DFT results

With DFT-PBEsol, we obtain for the (110) surface of MgYAuCu (F-43m) (4.7 Å film) a calculated band gap of 0.00 eV.
With DFT-PBEsol, we obtain for MgGaAs (100) (C2) (11.1 Å film) (remark: doubtful: the gap is so narrow that the bands may be crossed or inverted) a calculated band gap of 0.08 eV.
With DFT-HSE06, we obtain for the (100) surface of Ba2AgSbO6 (I4/m) (11.2 Å film) a calculated band gap of 1.60 eV.
Calculations on ZnSiO3 (Amm2) with DFT-HSE06 yield a calculated band gap of 4.84 eV.
Calculations on ZrAg5 (110) (C2/m) (11.0 Å film) with HISS yield a calculated band gap of 0.00 eV.
Calculations on MgNiO3 (Pnma) with r2SCAN-L (remark: doubtful: the gap is so narrow that the bands may be crossed or inverted) yield a calculated band gap of 0.09 eV.
Calculations on CaMg2SbAs (P3m1) with DFT-HSE06 yield a calculated band gap of 1.56 eV.
With HSEsol, we obtain for Mg4RhNi (110) (P4/mmm) (6.6 Å film) a calculated band gap of 0.00 eV.
With DFT-HSE06, we obtain for TlInF3 (100) (I4/mmm) (4.3 Å film) a calculated band gap of 4.54 eV.
With DFT-HSE06, we obtain for Na2AgI2Cl (Immm) a calculated band gap of 3.12 eV.
Calculations on Ru2Ir3Zn (110) (P4/mmm) (5.7 Å film) with DFT-HSE06 yield a calculated band gap of 0.00 eV.
With HISS, we obtain for FePt2Ni (I-4m2) a calculated band gap of 0.00 eV.
With HISS, we obtain for BaMnRhP2 (100) (I-4m2) (5.9 Å film) a calculated band gap of 0.00 eV.
With DFT (LDA), we obtain for Rb2TiBr4I2 (110) (C2/m) (12.4 Å film) a calculated band gap of 1.19 eV.
Calculations on Ta2SnO6 (110) (C2/m) (3.5 Å film) with HISS+SOC (remark: doubtful: the cell's symmetry or starting geometry may have kept it from a lower structure) yield a calculated band gap of 3.94 eV.
With DFT-HSE06, we obtain for the (010) surface of La3ScO6 (Amm2) (14.0 Å film) (remark: doubtful: the cell's symmetry or starting geometry may have kept it from a lower structure) a calculated band gap of 3.80 eV.
Calculations on Ni3Te2Se4 (110) (C2/m) (7.2 Å film) with DFT-HSE06 yield a calculated band gap of 0.00 eV.
With PBEsol+D3, we obtain for MgCdHg2S4 (P-4m2) a calculated band gap of 0.74 eV.
With mBEEF, we obtain for BeCd4Te5 (Imm2) a calculated band gap of 1.43 eV.
Calculations on SnAu2F8 (P-1) with HISS yield a calculated band gap of 3.76 eV.
With rev-vdW-DF2, we obtain for Y6S3Te5Se (Cm) a calculated band gap of 1.15 eV.
Calculations on EuPdP (P63/mmc) with HSE12 yield a calculated band gap of 0.00 eV.
Calculations on LaFeCN (100) (P4/nmm) (9.0 Å film) with DFT-HSE06 yield a calculated band gap of 0.00 eV.
Calculations on Al2InGaSe2S2 (Cm) with TPSSh yield a calculated band gap of 2.22 eV.